Computed values

Te_ad on free-standing ML 2H-WTe2; HSE06 (remark: such sites, shapes and spins missed their lab check); total magnetic moment (spin only) in charge state 0 0.0 Bohr magnetons; total magnetic moment (spin only) in charge state -1 1 Bohr magnetons
gas-phase dissociative ionization e⁻ + SbHMe → SbMe⁺ + H + 2 e⁻; ωB97M-V//ωB97X-D3(BJ) (remark: not checked against measurements); reaction threshold energy from thermochemistry at 0 K 10.51 eV
Ru(0001) with a quarter monolayer of atomic oxygen adsorbed at hcp hollows in a (2×2) arrangement, In atom (bonded to 3 Cl, and to 3 Ru of the surface) of intact adsorbed InCl3, adsorbed at an areal density of 0.99/nm²; PBEsol ΔSCF on r²SCAN+rVV10 geometries (remark: not checked against measurements; partly dissociated, with a bond stretched by over 18%; at best metastable, as a reacted form is lower); ΔBE(In 3d5/2) vs. In bonded to 3 Cl in gas-phase InCl3, after adding the work function Φ of the adsorbate-free surface -3.71 eV
Rh(111) with an adatom, reaction Rh(acac)* → Rh(acac)(g) at the added Rh atom (originally bonded to 3 Rh), 1.55 nm² supercell; r²SCAN+rVV10 (remark: not checked against measurements; another spin state is close in energy; r2SCAN+rVV10's magnetism here may be an artefact); energy required for desorption of the etch product 4.37 eV
gas-phase ligand exchange Ir(acac)(CO)2 + Si2H6 → IrH(CO)2 + CH3C(O)CHC(CH3)OSiH2SiH3, acac: acetylacetonate; ωB97X-D3(BJ); Ir–O interatomic distance for the bond that reacts in the first reactant 2.04 Å; MBO(Ir–O) for the reacting bond in the first reactant 0.94; atomic charge of Ir in the first reactant from Hirshfeld population analysis 0.09 e; internuclear distance of the reacting Si–H bond in the second reactant 1.49 Å; Si-H Mayer BO (reacting bond, reactant 2) 0.95; Hirshfeld charge q(Si) at the reaction centre of the second reactant 0.2 e
indium arsenide (InAs) (F-43m), Ca replacing In at the coherent twin interface with (111) twin plane, rotation twin, q = -1; HSE06 on r²SCAN geometries (remark: not checked against measurements); dopant segregation energy at the site closest to the fault plane, taken from the side of the polar fault with the lower dopant energy, negative values meaning segregation is favored -0.041 eV
gas-phase reaction Si(CH3)3(N(CH3)2) → Si(CH2)(CH3)(N(CH3)2) + CH4; r²SCAN-D4//PBE0-D3(BJ) (remark: the same calculation in ωB97M-V missed its lab check on main-group barriers); ΔH‡(298 K), single step 327.7 kJ/mol
CH3C(CH3)NCCH2* → CH3C(CH3)NC* + CH2* on Ni/Si-terminated NiSi(111); harmonic transition-state theory on RPBE//rev-vdW-DF2; log10 of the forward rate constant in s⁻¹ at 200 °C 6.0; log10 of the forward rate constant in s⁻¹ at 300 °C 7.2; log10 of the forward rate constant in s⁻¹ at 400 °C 8.1; log10 of the backward rate constant in site⁻¹ s⁻¹ at 300 °C and unit coverages 2.4
short-circuited Ir(001)/PbTiO3(001)/Ir(001) capacitor with a tetragonal P4mm film, 17 cation planes thick, ending in PbO, fcc Ir strained to fit the film, abrupt single-domain model; PBEsol on r²SCAN+rVV10 geometries (remark: the same calculation in HSE06 missed its lab check); n-type Schottky barrier with polarisation pointing away from the interface 0.65 eV; n-type Schottky barrier with polarisation pointing towards the interface 0.82 eV; hole Schottky barrier height with polarization pointing away from the interface 1.06 eV; hole Schottky barrier height with polarization pointing toward the interface 0.89 eV
gaseous WH2Cl3⁻, triplet, anion of: trichlorodihydridotungsten; PBE0-D3(BJ)//ωB97X-D3(BJ) (remark: the singlet is spin-contaminated, so the true gap is probably about twice this); electronic energy difference (singlet minus triplet) 0.31 eV
P at the Σ17 (410)[001] symmetric tilt grain boundary in fcc Cu, one solute atom per 0.79 nm²; r2SCAN (remark: this method missed its lab check); min E_seg vs. substitutional solute in bulk Cu (E_seg < 0: segregation favored) -0.79 eV
one F atom replacing one O atom in amorphous In-Ga-Zn oxide (In:Ga:Zn atomic ratio 1:3:6), on O site, pre-defect bond distances 1.87 Å to Ga and 1.97/2.05/2.05 Å to Zn; r2SCAN (remark: a learned potential made the glass; not checked against measurements; one site in one model; in a larger cell the conduction band may take its electrons; the ion has left its site, so it's more like an interstitial near a neutral vacancy; includes a lasting rearrangement of the glass); (+1/-1) transition level below the conduction band -0.94 eV
Cu2O(100) with 5.6 bridging OH/nm² (model of native copper oxide), tricarbonyl(1,3-cyclohexadiene)ruthenium adsorbed, 10 Pa gas pressure, 1.43 nm² cell; transition-state theory on optB88-vdW//r²SCAN+rVV10 (remark: not checked against measurements); common logarithm of the fraction of sites occupied by the intact molecule at equilibrium at 250 °C, disregarding reactions -6.8
β-silicon nitride (P6_3/m), (Al(Si) + O(i)) complex, charge +1, spin 1, about C1 symmetry, nucleus: Al with 4 N at 1.79 to 1.95 Å and 1 O at 1.92 Å, part of the defect, 1.88 Å from the atom with the most spin; DD-PBE0 on HSE06 geometries (remark: the isotropic part lacks core polarization); ²⁷Al isotropic hyperfine coupling constant -23.7 MHz; ²⁷Al anisotropic hyperfine constant b (A∥ = a + 2b) -0.18 MHz
B-tantala, Ir(Ta) center; r²SCAN with HSE06 band edges; zero-phonon line energy E_ZPL for capture of an electron by the defect with charge 0 2.42 eV; lattice relaxation energy for electron capture by the 0 charge state 0.77 eV; average phonon energy for electron capture in charge state 0 79 meV; S (Huang–Rhys, lower bound) for e⁻ capture at q = 0 9.7; classical activation energy for non-radiative electron capture by a centre of charge 0 0.88 eV; PL FWHM (300 K, electron capture, initial charge 0) 0.61 eV
amorphous InGaZnO4 (a-InGaZnO4), O atom (neighbours Zn at 2.00 Å (which has 4 O), In at 2.15 Å (6 O), In at 2.16 Å (6 O), In at 2.20 Å (6 O)), no defects, quench #2, broadening = 1 eV, energy calibrated to expt. ZnO peak; r²SCAN with a full core hole (remark: such values missed their lab check; a learned potential made the glass); oxygen K-edge XAS onset (0.25 Mb cross-section threshold) 531.91 eV; centre of gravity of the oxygen K-edge X-ray absorption spectrum over 528–548 eV 538.45 eV; E_peak (O K-edge XAS, peak 1 of 3) 533.9 eV; O K-edge XAS peak position (peak 2 of 3) 537.7 eV; O K-edge XANES peak position (peak 3 of 3) 539.9 eV
hafnon (hafnium silicate), V(Si) center, total magnetization (μB): 3 for q = +1, 2 for q = 0; DD-r²SCAN (remark: the same atoms are lower as another defect; the spin is unsure; a real capture probably passes through an excited state; from an extrapolated curve; such barriers missed their lab check, and real ones can be far lower); classical barrier for hole capture at charge state 0 (configuration-coordinate diagram) 0.12 eV
amorphous Ga2O3 (a-Ga2O3), Ga atom (bonded to 5 O at 1.86 to 2.01 Å), melt-quench model no. 4, without defects; r2SCAN (remark: such values missed their lab check; a learned potential made the glass; the sign means little, as η is near 1); C_Q (e²qQ/h) of ⁷¹Ga -3.3 MHz; quadrupole asymmetry parameter η 0.99
gaseous Cu(dmap)2, name: bis(1-dimethylamino-2-propoxo)copper; ωB97M-V without VV10//ωB97X-D3(BJ); μ_tot 0.24 D
reaction Al(CH3CH(CH2)CH3)* + H* → Al* + CH3CH(CH3)CH3* on Al-terminated θ-CuAl2(001); r²SCAN+rVV10//rev-vdW-DF2 (remark: this method puts whole depositions too far uphill); reaction energy at infinite separation of the adsorbed species -0.44 eV
N substituting for O in a stack of amorphous SiO2 sandwiched between Ru(0001) electrodes, with 1.1 nm⁻² of excess O, in amorphous SiO2, 6.9 Å from the outermost electrode layer at interface 1, site with 2 Si nearest neighbours, areal density 10.5×10¹³ cm⁻²; HSE06 (remark: one site in one model; includes a false magnetism of the electrode); nearest-neighbor distance of the N atom, to Si 1.63 Å
OH-terminated wurtzite ZnO(0001) (5.6 bridging OH nm⁻²), band of the Si-O stretch of O bonded to Si and two Zn (one mode per cell) at the reacting site after the step O-H* + SiMe3(NMe2) → O-SiMe3* + HNMe2, 1.1 nm² surface cell; rev-vdW-DF2 (remark: such values missed their lab check in r2SCAN+rVV10; the slab has an unscreened polarization field; the product may have lower forms); harmonic frequency 907 1/cm
bare cobalt(0001), reaction [C6H17N2Si]* + CoCp2 → C5H5* + [C6H17N2Si]Co(C5H5)* (CoCp2 = bis(cyclopentadienyl)cobalt) at a full inhibitor layer of bis(dimethylamino)dimethylsilane (bound by SiMe2(NMe2)2 → SiC6H17N2* + ½ H2; 0.7 per nm²), 10 Pa gas pressure, 1.47 nm² cell; transition-state theory on optB88-vdW//r²SCAN+rVV10 (remark: not checked against measurements; the product can fall back, so it assumes a further step that takes 1 s; with estimated vibrations); log10 of the net rate per site in s⁻¹ at 150 °C, ignoring competing reactions -5.8; log10 of the net rate per site in s⁻¹ at 250 °C, ignoring competing reactions -6.7; log10 of the net rate per site in s⁻¹ at 350 °C, ignoring competing reactions -7.7
rutile SnO2 (P42/mnm), P on Sn's site, charge +1, no free-carrier scattering, 1e20 defects/cm³; PBEsol (partly with r²SCAN force constants) + T-matrix and Boltzmann transport (remark: the same calculation in r2SCAN missed its lab check on dopants that give free carriers); average defect scattering rate of 1.5 THz phonons from mass contrast alone 0.46 ns⁻¹; average defect scattering rate of 2 THz phonons from mass contrast alone 1.6 ns⁻¹; average defect scattering rate of 3 THz phonons from mass contrast alone 10 ns⁻¹; average defect scattering rate of 4 THz phonons from mass contrast alone 35 ns⁻¹; average defect scattering rate of 6 THz phonons from mass contrast alone 46 ns⁻¹; average defect scattering rate of 8 THz phonons from mass contrast alone 64 ns⁻¹
Si(001)-(2×1):H surface with SB steps of the rebonded type, bare only at the reaction site, reaction Ga(CH3)3(g) → Ga(CH3)2* + CH3* (dissociative adsorption) at two neighbouring rebonded atoms at a step's foot (bare Si and bare Si), 4.73 nm² supercell; HSE06-D3(BJ)//r²SCAN+rVV10 (remark: not checked against measurements); reaction energy ΔE, separated reactants → product -3.16 eV
scandium trialuminide (Al3Sc) (Pm-3m), Zn(Sc) center, rich limits from the elemental reference phases or the onset of spontaneous vacancy formation, neglecting secondary compound phases; optB86b-vdW on r²SCAN geometries (remark: not checked against measurements); solution energy of Zn under Al-rich conditions, relative to bulk Zn 0.81 eV; solution energy of Zn under Sc-rich conditions, relative to bulk Zn 2.73 eV
isolated neutral Mo–I diatomic system, lowest-energy state found, with respect to the isolated atoms; scalar-relativistic r²SCAN (remark: not checked against measurements); pair potential V(r) at r = 2.4 Å -2.471 eV
(010) 180° DW in polar Pca21-phase Hf0.875Zr0.125O2, tetragonal distortion of opposite sign in the two domains, polar layers at the same height, Pbca locally, 1 random configuration, cell size 168 sites; PBEsol on r²SCAN+rVV10 geometries (remark: not checked against measurements); E_DW -30 mJ/m²; mean barrier for the wall to move one step, held flat (with oxygen crossing the cation plane) 247 mJ/m²
reaction AsO2F(g) + e⁻ → AsO2⁻(g) + F(g); CCSD(T)//ωB97X-D3(BJ) (remark: not checked against measurements); reaction threshold energy from thermochemistry at 0 K 0.40 eV
the gas-phase dissociation Ta(NEt)I3⁺ → TaI3⁺ + NEt; ωB97M-V//ωB97X-D3(BJ) (remark: not checked against measurements); dissociation energy at 0 K 4.40 eV
anatase TiO2 with 2 Y for Ti and 1 W for Ti in 8 formula units, lowest arrangement found, stress-free, space group P1, the ideal anatase cell's axes a ≤ b, single domain at 0 K and fixed strain; PBEsol (remark: the same calculation in r2SCAN+rVV10 missed its lab check; the anatase cell is partly reconstructed; functionals disagree over twofold along one direction; the cell is polar, so this may be a frozen ferroelectric's response); isotropic average of the static dielectric tensor 30.4; static ε_r (E ∥ a) 33.9; b-axis static dielectric constant 39.7; static ε_r along c 17.6
initially bare amorphous Al2O3 slab with 2.7 O/nm² removed and 2 Cl added in place of each, removal of one surface atom as AlCl3(g), 1.11 nm² supercell; HSE06//r²SCAN+rVV10 (remark: not checked against measurements; a rebuilt layer, which a real surface needn't reach; an upper bound; one patch of a glass that a learned potential made); minimum removal energy over the sites sampled, any ligands coming from the surface 3.75 eV